| crystal | space group | system | method | remark | result | experimental value |
|---|---|---|---|---|---|---|
| rhombohedral CsInBr3 | R-3 | - | r²SCAN | - | directionally averaged hole effective mass (harmonic mean) 0.606 m_e | - |
| tetragonal ordered AlAs0.8Sb0.2 | I-4 | +0.75% axial strain in the [001] direction | r²SCAN | - | directionally averaged hole effective mass (harmonic mean) 0.274 m_e; energy relative to the unstrained structure 0.324 meV per atom; σ (uniaxial, tension positive) 0.582 GPa | - |
| CTe2 | Pbcn | - | r²SCAN | - | directionally averaged hole effective mass (harmonic mean) 0.490 m_e | - |
| trigonal SrBiPO6 | P312 | - | r²SCAN | doubtful | directionally averaged hole effective mass (harmonic mean) 4.457 m_e | - |
| Tl2Cu2STe | Amm2 | - | HSE | doubtful | directionally averaged hole effective mass (harmonic mean) 0.341 m_e | - |
| rhombohedral AuRhO2 | R-3m | - | mBJ | - | directionally averaged hole effective mass (harmonic mean) 2.402 m_e; median of the optical transition energies 4.350 eV | - |
| triclinic C10H12O8 | P-1 | pressure: 1 GPa | HLE16 | doubtful | directionally averaged hole effective mass (harmonic mean) 7.310 m_e | - |
| alpha-PbO2-type MgH2 | - | -1.6% axial strain in the [010] direction | r2SCAN+D4 | - | directionally averaged hole effective mass (harmonic mean) 1.110 m_e; energy relative to the unstrained structure 0.717 meV per atom; σ (uniaxial, tension positive) -1.315 GPa | - |
| cubic BeO2 | Pa-3 | - | TM | doubtful | directionally averaged hole effective mass (harmonic mean) 1.071 m_e | - |
| tetragonal YNbO4 | I41/a | -1% biaxial strain in the (001) plane | r²SCAN | doubtful | directionally averaged hole effective mass (harmonic mean) 2.042 m_e | - |
| tetragonal CsPb2F5 | I4/mmm | - | r2SCAN+rVV10 | - | directionally averaged hole effective mass (harmonic mean) 0.911 m_e; isotropic shear modulus μ (Hill approximation) 15.03 GPa; Young's modulus E in the Hill approximation 39.97 GPa; elastic stiffness coefficient c11 104.6 GPa; elastic stiffness coefficient c12 47.34 GPa | - |
| orthorhombic Al4Se4TeS | Pmm2 | (100) biaxial strain, ε = -1.5% | GGA-PBEsol | doubtful | directionally averaged hole effective mass (harmonic mean) 0.579 m_e | - |
| monoclinic AgAl2S3I | Cm | - | TASK | doubtful | directionally averaged hole effective mass (harmonic mean) 1.111 m_e | - |
| triclinic C26H26S2 | P-1 | - | r2SCAN+rVV10 | - | directionally averaged hole effective mass (harmonic mean) 2.037 m_e | - |
| rhombohedral SrCa2Sc4O9 | R32 | - | GGA-PBEsol | doubtful | directionally averaged hole effective mass (harmonic mean) 2.468 m_e | - |
| cubic Pb3ZnS4 | P-43m | - | HLE16 | - | directionally averaged hole effective mass (harmonic mean) 0.903 m_e | - |
| triclinic C4H5BrClN3 | P-1 | - | HSE06+D3 | doubtful | directionally averaged hole effective mass (harmonic mean) 1.823 m_e | - |
| tetragonal Rb3NbO4 | I-42m | +4.5% biaxial strain in (100), no Poisson relaxation | SCAN | doubtful | directionally averaged hole effective mass (harmonic mean) 5.110 m_e | - |
| orthorhombic SnAsSe | Pnna | - | r2SCAN+rVV10 | - | directionally averaged hole effective mass (harmonic mean) 0.540 m_e | - |
| α-B | R-3m | (11-20) biaxial strain, ε = +2.4% | GLLB-SC | - | directionally averaged hole effective mass (harmonic mean) 0.294 m_e | unstrained B (β-rhombohedral, R-3m): hole mass 1.8 m_e |
| trigonal Be3Zn3Se5Te | P3m1 | - | TASK | - | directionally averaged hole effective mass (harmonic mean) 0.344 m_e | - |
| rhombohedral Sc5InGaN7 | R3m | - | r²SCAN | - | directionally averaged hole effective mass (harmonic mean) 0.511 m_e | - |
| 33R-SiC | R3m | +1.2% biaxial strain in the (10-10) plane | r²SCAN | - | directionally averaged hole effective mass (harmonic mean) 0.669 m_e; energy relative to the unstrained structure 5.158 meV per atom; average in-plane stress (σ_xx + σ_yy)/2 (tensile > 0) 6.642 GPa | unstrained SiC (6H, P63mc): hole mass 1 m_e |
| orthorhombic Y3GaO6 | Cmc2_1 | pressure: 2.5 GPa | r²SCAN | doubtful | directionally averaged hole effective mass (harmonic mean) 1.884 m_e | - |